At the HSE06 on r2SCAN geometries level, an In atom (with a share of the trapped electrons; neighbours O at 2.11, 2.17, 2.28, 2.40 and 2.44 Å; nearest metal Zn at 2.81 Å; 2.78 Å from the defect) at interstitial H (charge -1; as a hydroxyl; nearest metals Ga at 2.3 Å, Zn at 2.5 Å, In at 2.7 Å, In at 2.8 Å and Zn at 2.8 Å) in a-In–Ga–Zn–O with cation ratio In:Ga:Zn = 2:1:1 (remark: such values missed their lab check, which had only other elements; a learned potential made the glass; it may ionize in a larger cell; metals trap two of the electrons, and in HSE06 such forms are almost never as stable as charge +1; includes a lasting rearrangement of the glass) shows a ¹¹⁵In quadrupole coupling C_Q (eQV_zz/h) of -273 MHz and a ηQ of 0.49.